Computed values

crystal	space group	case	method	remark	result
Mo2N	I41/amd, #141	Al dissolved, rich limits from the elemental reference phases or the onset of spontaneous vacancy formation, neglecting secondary compound phases	PBEsol on r2SCAN geometries	the same calculation in r2SCAN missed its lab check; the host's order may not be its lowest; the perfect host can distort, which makes this less sure; may not be converged with the cell's size; this route is in doubt	Q (V_Mo mechanism, equilibrium, Mo-rich, from the most stable site) 3.20 eV; equilibrium activation energy for diffusion by the Mo vacancy mechanism, relative to its most stable site (N-rich limit) 2.90 eV
MoC	P-6m2, #187	Ru dissolved, rich limits from the elemental reference phases or the onset of spontaneous vacancy formation, neglecting secondary compound phases	optB86b-vdW on r2SCAN geometries	the same calculation in r2SCAN missed its lab check	Q (V_Mo mechanism, equilibrium, Mo-rich, from the most stable site) 9.19 eV; equilibrium activation energy for diffusion by the Mo vacancy mechanism, relative to its most stable site (C-rich limit) 8.74 eV
MoN	Pnma, #62	Al dissolved, rich limits from the elemental reference phases or the onset of spontaneous vacancy formation, neglecting secondary compound phases	PBEsol on r2SCAN geometries	the same calculation in r2SCAN missed its lab check; the perfect host can distort, which makes this less sure; this route is in doubt	Q (V_Mo mechanism, equilibrium, Mo-rich, from the most stable site) 3.77 eV; equilibrium activation energy for diffusion by the Mo vacancy mechanism, relative to its most stable site (N-rich limit) 2.70 eV
MoSi2	I4/mmm	dissolved W, rich limits set by the pure elements or spontaneous vacancies, ignoring other compounds	optB86b-vdW on r2SCAN geometries	the same calculation in r2SCAN missed its lab check; may not be converged with the cell's size; this route is in doubt	Q (V_Mo mechanism, equilibrium, Mo-rich, from the most stable site) 9.90 eV; equilibrium activation energy for diffusion by the Mo vacancy mechanism, relative to its most stable site (Si-rich limit) 8.53 eV
Mo2C	Pbcn, #60	Cu dissolved, rich limits from the elemental reference phases or the onset of spontaneous vacancy formation, neglecting secondary compound phases	PBEsol on r2SCAN geometries	the same calculation in r2SCAN missed its lab check	Q (V_Mo mechanism, equilibrium, Mo-rich, from the most stable site) 5.53 eV; equilibrium activation energy for diffusion by the Mo vacancy mechanism, relative to its most stable site (C-rich limit) 5.23 eV